Computed values

formula & space group & case & theory & remark & result \\
\hline
GdYIn2Al4 & P4/mmm & - & MACE-MPA-0 (machine-learned potential) & - & mean atomic volume 21.4 Å^3/atom \\
Pt$_2$IrTi$_3$Si$_3$ & No. 156 & - & r²SCAN+rVV10 & doubtful: the average over energy may be far from the value at the Fermi level itself, and can even change the other way & density of states N(E) averaged over approximately E$_F$ ± 0.2 eV 0.486 states/eV per atom \\
Ru$_2$MoZr$_3$Si$_3$ & No. 38 & uniaxial strain ε = -1.5% along [001] & r2SCAN & - & ΔE vs. the undeformed cell 3.377 meV per atom; uniaxial normal stress (compression negative) -4.239 GPa \\
Al$_4$CuCo$_2$ & No. 166 & - & GAM & doubtful: it relaxed to a cell whose proportions differ from the given one's by over 8% & mean atomic volume 12.9 Å^3/atom \\
VNiGe & No. 139 & - & SevenNet-l3i5 (machine-learned potential) & without LO-TO splitting & highest optical phonon frequency at Γ 271 1/cm \\
C4F6 & R-3m & at 4.5 GPa & LDA & doubtful & harmonic mean of the directional hole effective masses 5.896 mₑ \\
GeSc$_2$Te$_4$ & No. 119 & - & HSE06 & doubtful & harmonic mean of the directional hole effective masses 0.397 mₑ \\
BaLuCuS2Se & Cmcm & on the lattice of BaLaCuS2Se & r2SCAN & - & theoretical E$_{gap}$ 1.46 eV \\
PdBaS$_3$ & No. 194 & - & GW (G0W0@r²SCAN) & - & theoretical direct band gap 1.364 eV \\
bromoform (CHBr$_3$) & No. 173 & - & LDA & - & mean atomic volume 21.3 Å^3/atom \\
Tl$_2$ScYTe$_4$ & No. 10 & - & r2SCAN & - & theoretical direct band gap 0.564 eV \\
AlInPSb & Pm & - & PBE0 & - & theoretical direct band gap 1.554 eV \\
Sn$_3$TiSSe$_7$ & No. 156 & - & LDA & - & mean atomic volume 23.2 Å^3/atom \\
AlB2 & P6/mmm & - & r2SCAN & - & mean atomic volume 8.5 Å^3/atom \\
Al$_2$HfF$_8$ & No. 12 & (010) biaxial strain, ε = -2% & HSE06 & - & lattice parameter a 8.247 Å; lattice constant b 6.883 Å; c-axis lattice parameter 5.072 Å; mass density 4.435 g cm⁻³; avg. NN distance r$_{NN}$ 1.910 Å; minimum first-shell coordination distance d$_{min}$ of Hf 1.977 Å \\
Ti2SnSe6 & P-31m & - & r²SCAN+D3(BJ) & - & C$_{33}$ 33.51 GPa; C$_{44}$ 11.49 GPa; Poisson's ratio from the Hill-averaged bulk and shear moduli 0.270 \\